Calculations on Cr on Ga's site in zinc-blende GaAs in F-43m (charge -1, spin 2, about Cs symmetry, nucleus: Cr with 4 As at 2.48 to 2.51 Å, part of the defect and with the most spin) with HSE06 yield a net spin on the atom (in its Voronoi cell) of 3.912 electrons, a net s spin on the atom (in its PAW sphere) of 0.047 electrons, a net p spin on the atom (in its PAW sphere) of 0.048 electrons and a net d spin on the atom (in its PAW sphere) of 3.521 electrons.